According to r2SCAN+rVV10+SOC, the (1 0 0) surface of orthorhombic Hf2CSi (space group Pmn21, orthorhombic) (film 6.4 angstroms in thickness) has a DOS within ~0.2 eV of EF of 0.319 states/eV per atom. At the DFT (PBEsol) level, neutral S(i) in monoclinic Pb3Sn2S5 (space group C2/m, monoclinic) (30-atom simulation cell, with respect to the elemental phases) (remark: doubtful) shows a ΔEf of 1.50 eV. At the PBE+D3(BJ) level, monoclinic Sb2SeSTe (space group P2/m, monoclinic) shows a volume per atom of 27.1 Å³/atom. According to rVV10, hexagonal ordered W0.5Mo0.5Te2 (space group P-6m2, hexagonal) has a computed maximum gap around the Fermi energy of 0.667 eV and a computed gap between the highest occupied and lowest unoccupied levels of 0.667 eV. According to DFT (PBEsol), a free-standing 2D crystal of TaMoS4 has a DOS within ~0.4 eV of EF of 0.432 states/eV per atom. According to HSE06 hybrid DFT, rhombohedral B2Al3P4As (space group R3m, rhombohedral) has a computed maximum gap around the Fermi energy of 1.185 eV and a computed gap between the highest occupied and lowest unoccupied levels of 1.185 eV. According to DFT-LDA, cubic ordered In0.25Ga0.75Sb (space group P-43m, cubic) has a bulk modulus B0 of 53 GPa. According to PET-OMat-S+D3(BJ) (machine-learned potential), neutral Ga(Se) (site 2 of 3) in rhombohedral ordered GaSe0.75S0.25 (space group R3m, rhombohedral) (32-atom simulation cell, with respect to the elemental phases) has a ΔEf of 2.96 eV. At the HSE06@PBE level, the (11-20) surface of KYS2 (space group R-3m) (10.1 Å film) shows a conduction band minimum below the vacuum level of 1.92 eV. According to rSCAN, Ag2GeS3 (space group Cmc21) (remark: doubtful: it includes the strain energy of another functional's geometry) has an enthalpy of formation of -0.31 eV atom⁻¹. In experiments on it, the formation enthalpy is -198 kJ/mol (298 K, EMF). At the DFT (PBE) level, Sb(Ge) in cubic germanium nitride (space group I-43d, cubic) (site fraction 1/12) (remark: doubtful: it includes the strain energy of another functional's geometry) shows an energy of substitution of 3.36 eV. According to PET-OMAD-S (machine-learned potential), InAl3 (space group P63/mmc) has an enthalpy of formation of 0.15 eV atom⁻¹. According to PBE+D3(BJ), a free-standing 2D crystal of 2H beta-gallium selenide (1 monolayer) has a conduction band minimum below the vacuum level of 3.78 eV. Measurements on GaSe (phase not stated) find an electron affinity of 3.35 eV. At the DFT (PBEsol) level, neutral V(Mg) (site 3 of 3) in orthorhombic Mg5ZnO6 (space group Cmmm, orthorhombic) (24-atom simulation cell, with respect to the elemental phases) shows a ΔEf of 7.95 eV. According to DFT (PBEsol), the (11-20) surface of rhombohedral InGa2Al2Sb5 (space group R3m, rhombohedral) (film 4.4 angstroms in thickness) has a conduction band minimum below the vacuum level of 3.79 eV. According to HSEsol, the (1 1 0) surface of orthorhombic silica (space group C2221, orthorhombic) (film 12.9 angstroms in thickness) has a conduction band minimum below the vacuum level of 4.01 eV. When SiO2 (amorphous) is measured, the electron affinity is 0.9 eV (298 K). According to DFT (PBE), the (11-20) surface of rhombohedral TiSiC2 (space group R3m, rhombohedral) (film 6.4 angstroms in thickness) has a surface energy per unit area of 1.91 J m⁻². According to r2SCAN+rVV10, tetragonal strontium magnesium molybdate has an enthalpy of formation of -2.96 eV atom⁻¹. At the DFT (PBE) level, Ti(Ga) (4-fold site) in monoclinic GaAlO3 (space group Cm, monoclinic) (site fraction 1/6) (remark: doubtful: it includes the strain energy of another functional's geometry) shows an energy of substitution of -1.46 eV. According to DFT (PBE), orthorhombic Co2NiPtB2 (space group Fmm2, orthorhombic) has a maximum local spin moment of 0.824 μ_B. At the DFT (PBEsol) level, Ta substituting for Nb in NbMoC2 (space group P-3m1) (11.1% Ta) shows a DOS within ~0.4 eV of EF of 0.582 states/eV per atom. At the DFT (PBE) level, the (1 0 0) surface of tetragonal yttrium nickel borocarbide (space group I4/mmm, tetragonal) (film 3.5 angstroms in thickness) shows a DOS within ~0.2 eV of EF of 0.512 states/eV per atom. According to PET-OMat-S (machine-learned potential), In substituting for Pb (site 1 of 2) in Pb3CdSe4 (space group R-3m) (1 in 12) has an energy of substitution of 0.36 eV. At the optB88-vdW level, cubic BaSrZrGeO6 (space group F-43m, cubic) shows a computed maximum gap around the Fermi energy of 4.098 eV and a computed gap between the highest occupied and lowest unoccupied levels of 4.098 eV. According to HSEsol, a free-standing 2D crystal of orthorhombic ordered InTe0.5Se0.5 (space group Pmn21, orthorhombic) (1 monolayer) has a computed band gap of 2.09 eV. At the DFT-LDA level, a (111)-cut slab of copper (about 8 Å thick, with gold in place of the outermost copper) shows an E_vac − EF of 5.38 eV. At the rev-vdW-DF2 level, Mo4S3Te5 (space group Pm) shows a volume per atom of 22.7 Å³/atom. According to PBE+D3(BJ), monoclinic HfSn3Se8 (space group P2/m, monoclinic) has a mean interlayer distance of 6.029 angstrom. According to PET-MAD-S 1.6 (machine-learned potential), monoclinic Ti6MoWC2N2 (space group C2, monoclinic) has a volume per atom of 12.6 Å³/atom. According to r2SCAN+D3(BJ)-ATM, S(Cl) in tetragonal Ac2O2BrCl (space group P4mm, tetragonal) (site fraction 1/4) has a net spin magnetization integrated over the cell of 1 μ_B and a maximum local spin moment of 0.698 μ_B. According to PBEsol+D3(BJ), a free-standing 2D crystal of rhombohedral ordered InSe0.5S0.5 (space group R3m, rhombohedral) (1 monolayer) (remark: doubtful: it includes the strain energy of another functional's geometry) has an enthalpy of formation of -0.41 eV atom⁻¹. According to SevenNet-0 (machine-learned potential), rhombohedral Mg2CdZnS4 (space group R-3m, rhombohedral) has a volume per atom of 18.3 Å³/atom.